[r2SCAN+D3(BJ)] monoclinic GaAlIn2O6 (space group Cm, #8): median energy of the optical transitions = 9.781 eV, energy of mixing from InGaO3 and InAlO3 in the Cmc21 structure = 2.537 meV/atom
[HSE06+BSE] monoclinic NbTaCd2O7 (space group Cm, #8): median energy of the optical transitions = 7.607 eV
[MN15] monoclinic Zr2Zn2Ag3CuSe8 (space group C2, #5): median energy of the optical transitions = 6.585 eV
[HSE] BaSnF6 (space group R-3m): median energy of the optical transitions = 16.40 eV
[DD-RSH-CAM] monoclinic ZnMgSn4O6 (space group Pm, #6): median energy of the optical transitions = 5.203 eV
[rSCAN] Pb2SeTe (space group I41/amd): median energy of the optical transitions = 2.469 eV
[HSE] monoclinic Be2MgHg2Se3Te2 (space group Cm, #8): median energy of the optical transitions = 5.364 eV
[LAK] monoclinic Na2Sb2Se3S (space group Pm, #6): median energy of the optical transitions = 3.834 eV
[SCAN0] IrAsSe (space group P213): median energy of the optical transitions = 5.707 eV
[MN12-SX] triclinic Al2K2Se3S (space group P1, #1): median energy of the optical transitions = 7.032 eV
[TASK] Ag2CdSnTeS2Se (space group Cm): median energy of the optical transitions = 5.537 eV
[HSE] orthorhombic BiLi2NaO4 (space group Fmmm, #69): median energy of the optical transitions = 7.348 eV
[HSE] Zn2SiO4 phase II: median energy of the optical transitions = 13.35 eV
[HSE] wurtzstannite ZnCu2GeS4: median energy of the optical transitions = 6.990 eV
[LDA] tetragonal BeO (space group P4_2/mnm, #136): median energy of the optical transitions = 13.67 eV
[TPSSh] orthorhombic CdSrH4F8 (space group F222, #22): median energy of the optical transitions = 16.96 eV